Calculated properties

Within r2SCAN on HSE06 geometries, a C dopant on a B site paired with the H interstitial in cubic BN (charge -1, spin 1/2, about Cs symmetry, nucleus: B with 4 N at 1.48 to 1.58 Å, 2.8 Å from the atom with the most spin, mean of 2 alike) (remark: this charge is never the stable one; in a test radical the isotropic part was over 25% off the all-electron value) is found to have an isotropic ¹¹B hyperfine coupling constant of -8.99 MHz and an axial part b of the boron-11 hyperfine tensor (where A∥ = a + 2b) of 1.34 MHz.